First-principles data

- orthorhombic Al2InScN4(110) surface [Imma, No. 74], d_slab = 10.8 Å: DFT (PBEsol) E_vac − E_CBM 2.89 eV
- MgSiO3 [C2/m], (001) surface, 11.1 Å film: DFT (PBE) E_vac − E_CBM 3.47 eV
- vacancy-ordered double perovskite Cs2TeCl6(111) surface [Fm-3m, No. 225], d_slab = 18.1 Å: optB88-vdW E_vac − E_CBM 3.61 eV
- monoclinic TaYO4(001) surface [P21, No. 4], d_slab = 5.4 Å: DFT (PBE) E_vac − E_CBM 1.21 eV